Relaxed structures from a DFT study of SiH3(NiPr2) adsorbed on Si(110), with one H on each top Si atom

They can include metastable forms and reference structures, such as a clean host or a free molecule. Learned potentials proposed many of the starting structures, and made any amorphous part.

A slab (C6H41NSi61), relaxed in r2SCAN+rVV10 with the first 24 atoms held:
109
Lattice="11.531 0 0 0 10.8715 0 0 0 31" pbc="T T F"
H 0 0.874 5
H 3.844 0.874 5
H 7.687 0.874 5
H 1.922 3.203 5
H 5.766 3.203 5
H 9.609 3.203 5
H 0 6.309 5
H 3.844 6.309 5
H 7.687 6.309 5
H 1.922 8.639 5
H 5.766 8.639 5
H 9.609 8.639 5
Si 0 0 6.214
Si 3.844 0 6.214
Si 7.687 0 6.214
Si 1.922 4.077 6.214
Si 5.766 4.077 6.214
Si 9.609 4.077 6.214
Si 0 5.436 6.214
Si 3.844 5.436 6.214
Si 7.687 5.436 6.214
Si 1.922 9.513 6.214
Si 5.766 9.513 6.214
Si 9.609 9.513 6.214
Si -0.001 1.359 8.129
Si 3.842 1.359 8.129
Si 7.687 1.359 8.129
Si 1.92 2.718 8.13
Si 5.764 2.716 8.127
Si 9.609 2.717 8.127
Si -0.001 6.795 8.13
Si 3.842 6.796 8.127
Si 7.686 6.797 8.127
Si 1.92 8.155 8.129
Si 5.764 8.155 8.129
Si 9.609 8.155 8.13
Si 3.841 0 10.05
Si 7.686 0 10.049
Si 11.529 0.001 10.05
Si 1.919 4.077 10.05
Si 5.763 4.078 10.042
Si 9.608 4.078 10.044
Si 3.841 5.436 10.044
Si 7.686 5.435 10.043
Si 11.53 5.437 10.05
Si 1.919 9.513 10.049
Si 5.764 9.513 10.049
Si 9.607 9.512 10.05
Si 3.841 1.36 11.97
Si 7.685 1.361 11.968
Si 11.527 1.36 11.97
Si 1.919 2.719 11.972
Si 5.762 2.72 11.961
Si 9.606 2.721 11.963
Si 3.841 6.795 11.961
Si 7.685 6.792 11.962
Si 11.529 6.794 11.973
Si 1.919 8.155 11.97
Si 5.764 8.153 11.968
Si 9.606 8.153 11.971
Si 1.918 4.086 13.885
Si 5.759 4.084 13.873
Si 9.607 4.083 13.877
Si 3.838 5.431 13.872
Si 7.682 5.426 13.874
Si 11.526 5.428 13.887
Si 1.921 9.523 13.881
Si 5.764 9.52 13.879
Si 9.604 9.521 13.882
Si 3.843 10.865 13.882
Si 7.684 10.866 13.88
Si 11.527 10.863 13.881
H 3.846 0.868 15.095
H 7.683 0.867 15.094
H 11.526 0.866 15.095
H 1.926 3.214 15.1
H 5.753 3.188 15.069
H 9.61 3.188 15.074
H 3.836 6.322 15.072
H 7.674 6.322 15.071
H 11.522 6.301 15.101
H 1.921 8.649 15.094
H 5.767 8.647 15.093
H 9.602 8.647 15.096
H 7.557 2.845 16.734
H 6.636 4.746 16.845
H 4.155 4.622 16.933
H 8.803 5.199 16.867
H 5.362 6.849 16.908
H 8.966 2.122 17.501
H 10.161 4.353 17.609
C 8.016 2.623 17.701
H 4.91 3.216 17.706
H 6.916 7.032 17.741
C 4.772 4.296 17.774
C 9.211 4.85 17.82
C 6.121 5.011 17.775
C 5.948 6.528 17.773
H 7.363 1.933 18.237
H 9.408 5.724 18.443
C 8.24 3.895 18.517
H 4.225 4.511 18.695
H 5.419 6.863 18.67
N 6.972 4.54 18.878
H 8.704 3.591 19.464
Si 6.756 5.076 20.496
H 5.313 5.303 20.756
H 7.464 6.344 20.848
H 7.279 4.022 21.401

A slab (C6H41NSi61), relaxed in r2SCAN+rVV10 with the first 24 atoms held:
109
Lattice="11.531 0 0 0 10.8715 0 0 0 31" pbc="T T F"
H 0 0.874 5
H 3.844 0.874 5
H 7.687 0.874 5
H 1.922 3.203 5
H 5.766 3.203 5
H 9.609 3.203 5
H 0 6.309 5
H 3.844 6.309 5
H 7.687 6.309 5
H 1.922 8.639 5
H 5.766 8.639 5
H 9.609 8.639 5
Si 0 0 6.214
Si 3.844 0 6.214
Si 7.687 0 6.214
Si 1.922 4.077 6.214
Si 5.766 4.077 6.214
Si 9.609 4.077 6.214
Si 0 5.436 6.214
Si 3.844 5.436 6.214
Si 7.687 5.436 6.214
Si 1.922 9.513 6.214
Si 5.766 9.513 6.214
Si 9.609 9.513 6.214
Si 0 1.359 8.13
Si 3.844 1.359 8.129
Si 7.688 1.359 8.129
Si 1.922 2.717 8.126
Si 5.766 2.717 8.128
Si 9.61 2.718 8.129
Si 0 6.795 8.128
Si 3.844 6.797 8.127
Si 7.688 6.795 8.128
Si 1.921 8.155 8.129
Si 5.767 8.154 8.129
Si 9.61 8.154 8.129
Si 7.691 0.001 10.049
Si 1.922 4.077 10.043
Si 5.766 4.077 10.046
Si 9.61 4.077 10.049
Si 0 5.435 10.046
Si 3.844 5.436 10.043
Si 7.688 5.435 10.046
Si 1.92 9.513 10.05
Si 5.767 9.515 10.047
Si 9.611 9.512 10.049
Si 3.843 10.87 10.047
Si 0 0.003 10.052
Si 0 1.361 11.975
Si 3.844 1.357 11.967
Si 7.69 1.362 11.968
Si 1.924 2.718 11.961
Si 5.765 2.716 11.965
Si 9.61 2.725 11.976
Si 0.002 6.787 11.97
Si 3.845 6.796 11.961
Si 7.687 6.797 11.962
Si 1.921 8.152 11.969
Si 5.766 8.156 11.965
Si 9.613 8.151 11.968
Si 1.933 4.085 13.87
Si 5.767 4.085 13.872
Si 9.605 4.096 13.889
Si 0.009 5.425 13.888
Si 3.851 5.432 13.87
Si 7.681 5.436 13.874
Si 1.921 9.517 13.882
Si 5.766 9.521 13.878
Si 9.607 9.52 13.877
Si 0 10.861 13.886
Si 3.842 10.862 13.879
Si 7.687 10.864 13.877
H 0 0.865 15.1
H 3.843 0.864 15.092
H 7.689 0.864 15.092
H 1.955 3.19 15.068
H 5.766 3.216 15.09
H 9.583 3.212 15.095
H 0.033 6.316 15.085
H 3.861 6.314 15.076
H 7.659 6.316 15.081
H 1.925 8.64 15.095
H 5.767 8.648 15.092
H 9.596 8.642 15.087
H 0.074 3.413 16.583
H 9.428 6.601 16.793
H 2.162 4.986 16.878
H 2.076 6.745 17.01
H 11.402 8.004 17.071
C 11.415 3.183 17.632
C 2.245 5.823 17.573
H 10.82 2.268 17.68
Si 10.502 7.019 17.729
H 9.721 4.457 17.787
H 3.265 5.848 17.965
H 0.843 2.976 18.115
N 11.384 5.612 18.161
C 10.677 4.333 18.312
C 1.221 5.688 18.697
H 9.843 7.743 18.86
H 1.415 4.745 19.217
H 1.22 7.788 19.259
C 1.375 6.809 19.722
H 9.784 3.084 19.848
C 10.362 4.007 19.773
H 2.381 6.808 20.148
H 9.789 4.813 20.233
H 11.279 3.869 20.351
H 0.654 6.698 20.533

A slab (C6H41NSi61), relaxed in r2SCAN+rVV10 with the first 24 atoms held:
109
Lattice="11.531 0 0 0 10.8715 0 0 0 31" pbc="T T F"
H 0 0.874 5
H 3.844 0.874 5
H 7.687 0.874 5
H 1.922 3.203 5
H 5.766 3.203 5
H 9.609 3.203 5
H 0 6.309 5
H 3.844 6.309 5
H 7.687 6.309 5
H 1.922 8.639 5
H 5.766 8.639 5
H 9.609 8.639 5
Si 0 0 6.214
Si 3.844 0 6.214
Si 7.687 0 6.214
Si 1.922 4.077 6.214
Si 5.766 4.077 6.214
Si 9.609 4.077 6.214
Si 0 5.436 6.214
Si 3.844 5.436 6.214
Si 7.687 5.436 6.214
Si 1.922 9.513 6.214
Si 5.766 9.513 6.214
Si 9.609 9.513 6.214
Si 0 1.36 8.128
Si 3.844 1.359 8.129
Si 7.687 1.359 8.129
Si 1.922 2.717 8.128
Si 5.766 2.718 8.129
Si 9.609 2.718 8.129
Si 0 6.795 8.127
Si 3.844 6.796 8.127
Si 7.687 6.795 8.13
Si 1.922 8.154 8.127
Si 5.766 8.155 8.13
Si 9.609 8.154 8.128
Si 0 0.002 10.048
Si 3.844 0.002 10.05
Si 7.688 0.001 10.049
Si 1.922 4.075 10.048
Si 5.765 4.075 10.049
Si 9.608 4.076 10.05
Si 0 5.434 10.044
Si 3.844 5.434 10.042
Si 7.687 5.435 10.049
Si 1.922 9.515 10.044
Si 5.766 9.514 10.049
Si 9.609 9.514 10.046
Si 0 1.36 11.97
Si 3.843 1.357 11.974
Si 7.687 1.359 11.971
Si 1.923 2.72 11.971
Si 5.765 2.718 11.971
Si 9.609 2.72 11.973
Si 0.001 6.794 11.96
Si 3.844 6.794 11.958
Si 7.687 6.795 11.969
Si 1.922 8.153 11.959
Si 5.765 8.154 11.968
Si 9.61 8.153 11.963
Si 1.927 4.088 13.883
Si 5.767 4.088 13.88
Si 9.612 4.089 13.885
Si 0.004 5.43 13.872
Si 3.848 5.433 13.869
Si 7.69 5.431 13.884
Si 1.917 9.518 13.869
Si 5.762 9.516 13.884
Si 9.606 9.52 13.873
Si 3.84 10.858 13.885
Si 7.683 10.86 13.881
Si 11.529 10.863 13.881
H 0.001 0.865 15.094
H 3.835 0.858 15.1
H 7.688 0.861 15.095
H 1.926 3.213 15.095
H 5.761 3.217 15.096
H 9.616 3.217 15.099
H 0.005 6.319 15.073
H 3.857 6.325 15.066
H 7.688 6.307 15.096
H 1.908 8.628 15.07
H 5.762 8.639 15.096
H 9.602 8.636 15.08
H 1.962 5.552 16.768
H 1.024 7.43 16.845
H 3.189 7.931 16.824
H 11.24 9.51 16.883
H 10.082 7.263 16.973
H 3.416 4.881 17.498
H 4.573 7.133 17.567
C 2.459 5.358 17.721
C 0.322 9.222 17.742
H 1.28 9.741 17.674
H 10.871 5.892 17.777
C 10.715 6.972 17.816
C 3.613 7.612 17.779
C 0.521 7.707 17.777
H 1.844 4.66 18.29
H 3.797 8.502 18.384
C 2.672 6.65 18.509
H 11.338 9.571 18.641
H 10.176 7.204 18.737
N 1.397 7.278 18.877
H 3.156 6.374 19.453
Si 1.202 7.85 20.485
H 11.29 8.039 20.777
H 1.877 9.149 20.787
H 1.783 6.836 21.401
